Simulation summary

r2SCAN+rVV10 predicts that α-PbO2-type TiO2 with 3 P for Ti and 1 Li for Ti in 16 formula units (lowest arrangement found, stress-free, space group P1) (remark: not checked against measurements; the α-PbO2-type cell is partly reconstructed; the α-PbO2-type cell's phonons weren't tested) has a mean titanium–ligand distance of 1.918 Å, an ECN of Ti of 5, a mean phosphorus–ligand distance of 1.542 Å, an ECN of P of 4, a mean lithium–ligand distance of 2.076 Å and an ECN of Li of 4.8.